Computed values

At the DFT (r2SCAN) level, a neutral Ge vacancy (3-fold site) in Sr2Au2Ge3 (space group P21/m) (28-atom cell, from the pure elements) shows a formation energy of 0.9 eV.

At the DD-RSH-CAM level, the V_{Sn}^0 defect (3-fold site) in monoclinic SnF2 (48-atom simulation cell) shows a theoretical largest gap near EF of 4.995 eV and a theoretical E_LUMO − E_HOMO of 4.995 eV.

At the DFT-PBEsol level, Se substituting for Sb in CaCuSb (space group P63/mmc) (1 in 8) shows a substitution energy of -0.2 eV.

At the r2SCAN+SOC level, PtAu3 (space group I4/mmm) (remark: doubtful: it includes the strain energy of another functional's geometry) shows a formation energy from the elements of 0.0 eV/atom.

According to hybrid DFT (HSE06), the Bi_{Te} defect (site 5 of 10) in Ta4WTe10 (space group Cm) (on 1 of 30 sublattice sites) has an average DOS within approximately ±0.4 eV of the Fermi level of 0.471 states/eV per atom.

According to DFT-PBEsol, La5As4Bi (space group R-3m) has an average DOS within approximately ±0.4 eV of the Fermi level of 0.239 states/eV per atom.

According to DFT (r2SCAN), TaIrSi(001) surface (space group Pnma) (10.9 Å thick film) has an average DOS within approximately ±0.2 eV of the Fermi level of 0.602 states/eV per atom.

At the DFT (r2SCAN) level, ZnCo3Te4O12 (space group P-1) (remark: not the ground state) shows a formation energy from the elements of -1.1 eV/atom.

According to vdW-DF3-opt2, SrMg5In6(010) surface (space group Cmmm) (21.2 Å thick film) (remark: doubtful) has an average DOS within approximately ±0.2 eV of the Fermi level of 0.513 states/eV per atom.

According to DFT (r2SCAN), LiCu2AgO4 (space group Pmm2) has a formation energy from the elements of -0.8 eV/atom.

At the MACE-MPA-0 (machine-learned potential) level, the (11-20) surface of CoNiCu2 (space group R-3m) (3.7 Å film) shows a surface formation energy of 2.0 J m-2.

According to hybrid DFT (HSE06), YScAl2O6 (space group Pmn2_1) has an elastic Debye temperature θD of 791.1 K.

According to DFT (r2SCAN), WPt5(10-10) surface (space group R32) (4.2 Å thick film) has a WF of 5.1 eV.

At the DFT-PBEsol level, the (001) surface of Pt4Ag (space group C2/m) (12.0 Å film) shows an average DOS within approximately ±0.2 eV of the Fermi level of 1.502 states/eV per atom.

At the vdW-DF3-opt1 level, PdBiTe (space group P213) (remark: doubtful: it includes the strain energy of another functional's geometry) shows a formation energy from the elements of -0.3 eV/atom.

At the rVV10 level, Tl2O2ClBr (space group Pmm2) (remark: doubtful) shows a reciprocal of the direction-averaged inverse hole effective mass of 1.550 m_e.

According to hybrid DFT (HSE06), the Au_{Ag} defect in chalcopyrite AgGaS2 (space group I-42d) (on 1 of 8 sublattice sites) has a theoretical largest gap near EF of 2.059 eV and a theoretical E_LUMO − E_HOMO of 2.059 eV. As measured, undoped AgGaS2 (chalcopyrite, I-42d) has a band gap of 2.6 eV (direct, approximate).

At the SevenNet-l3i5 (machine-learned potential) level, Ti2CoCu (space group P4mm) (remark: doubtful: it relaxed to a cell whose proportions differ from the given one's by over 8%) shows a softest optical mode frequency at q = 0 (negative if unstable) of 157.5 cm^-1.

At the PET-OMat-S (machine-learned potential) level, MgCdS2 (space group Pmc2_1) shows a formation energy from the elements of -1.0 eV/atom.

At the BEEF-vdW level, Ba4LaSn3O12 (space group Im-3m) shows an average DOS within approximately ±0.4 eV of the Fermi level of 0.638 states/eV per atom.

At the DFT (r2SCAN) level, Ag2Cu7 (space group R-3) shows an average DOS within approximately ±0.2 eV of the Fermi level of 0.285 states/eV per atom.

At the MS0 level, the (100) surface of Nb2Se (space group C2/m) (6.9 Å film) (remark: doubtful) shows an average DOS within approximately ±0.2 eV of the Fermi level of 0.623 states/eV per atom.

At the GFN1-xTB (tight binding) level, Ge3Si2 (space group Imm2) shows a mean atomic volume of 23 A^3/atom.

According to PBE0, the N_{O} defect (site 5 of 7) in BaH2SiP4O14 (space group P-1) (N doping level: 7.14%) has a theoretical E_LUMO − E_HOMO of 4.685 eV and a total spin moment per cell of 1 μB.

At the HISS level, SrAuZnSi2 (space group I-4m2) shows an average DOS within approximately ±0.4 eV of the Fermi level of 0.180 states/eV per atom.

At the DFT-PBEsol level, the Al_{Ni} defect in Pd5Ni2 (space group I4/mmm) (on 1 of 10 sublattice sites) shows an a of 2.701 Å, a lattice parameter c of 25.87 Å, a mean distance between the dopant and its 12 nearest neighbours of 2.574 Å and a ΔV_atom/V_atom of 0.390 %.

At the DFT-PBEsol level, the V_{Sm}^0 defect in SmTl (space group Pm-3m) (32-atom simulation cell) shows an average DOS within approximately ±0.4 eV of the Fermi level of 4.094 states/eV per atom, a spin polarization around the Fermi energy of 85.14 %, a total spin moment per cell of 89.21 μB and a maximum local spin moment of 5.772 μB.

According to DFT (LDA), K4W2OCl10 (space group I4/mmm) has an average DOS within approximately ±0.4 eV of the Fermi level of 0.609 states/eV per atom.

According to DFT (r2SCAN), the (11-20) surface of PbTe (space group P63/mmc) (13.5 Å film) has a surface formation energy of 0.3 J m-2.

At the PET-MAD-S 1.6 (machine-learned potential) level, the (110) surface of Ra2Si (space group Fm-3m) (11.4 Å film) shows a surface formation energy of 0.5 J m-2.

At the DFT-PBEsol level, Ge substituting for As (site 2 of 3) in InAl5N3As3 (space group Cm) (1 in 9) shows an average DOS within approximately ±0.4 eV of the Fermi level of 0.120 states/eV per atom.

According to HSE12+SOC, the (100) surface of PtSi2 (space group Pnnm) (11.3 Å film) has a theoretical band-gap energy of 0.0 eV.